Computed values

| crystal | space group | theory | remark | energy of formation [eV per atom] |
|---|---|---|---|---|
| TiMoCN | #160 | DFT (r2SCAN) | - | -0.88 |
| LiScAlNbO₆ | #6 | DFT (PBE) | doubtful: it includes the strain energy of another functional's geometry | -2.84 |
| ordered Si₀.₅Ge₀.₅ | #156 | DFT (PBE) | - | 0.04 |
| Sr2InTaO6 | C2/m | DFT (PBE) | - | -2.66 |
| TiWRu2 | P4/mmm | AM05 | - | -0.24 |
| TiSiC2 | P3m1 | DFT (PBE) | - | -0.18 |
| SiGa | #216 | SevenNet-0 (machine-learned potential) | - | 0.12 |
| Co₃Ag₃Sn₂ | #25 | PET-OMat-S (machine-learned potential) | - | 0.23 |
| Li₆ZnCl₈ | #225 | DFT (LDA) | - | -1.88 |
| Pb₂SiC | #25 | DFT (PBE) | - | 0.46 |
| Sn₂S₂SeTe | #156 | PBE+D3(BJ) | - | -0.34 |
| PtMn | P4/mmm | PET-OMat-S (machine-learned potential) | doubtful: it relaxed to a cell whose proportions differ from the given one's by over 8% | -0.38 |